[DFT-PBEsol] ordered Ta₁.₅Nb₀.₅Se₈I in F222, No. 22, +2% strain applied along the [001] axis: strain energy = 1.205 meV atom⁻¹, longitudinal stress in uniaxial tension (+) or compression (−) = 0.776 GPa
[DFT-r2SCAN] Al₉NbTaTi in Fmm2, No. 42: E_form = -0.4 eV atom⁻¹
[PBE+D3(BJ)] CuK₅S₃ in P6̄2m, No. 189: calculated VBM–CBM gap = 0.6 eV
[DFT-PBE] Ti3V3C2N4 in C2/m, +1.2% biaxial strain in the (001) plane: largest Ti–ligand distance in the first coordination shell = 2.189 Å, ε⊥ (normal to the (001) plane) = -0.606 %
[MACE-MPA-0 (machine-learned potential)] Ta3Nb3Si4 in Amm2: lowest Γ-point phonon frequency excluding acoustic modes (imaginary reported as negative) = 90.54 cm-1
[MACE-MPA-0 (machine-learned potential)] CSi₃ in P3m1, No. 156, (0001)-plane biaxial strain: -1.2% (remark: doubtful: it relaxed to a cell whose proportions differ from the given one's by over 8%): volume = 14 A^3/atom
[DFT-PBEsol] SrSi2 in P6/mmm: lowest Γ-point phonon frequency excluding acoustic modes (imaginary reported as negative) = -37.48 cm-1
[MACE-MPA-0 (machine-learned potential)] WHf in Pm3̄m, No. 221: volume = 19 A^3/atom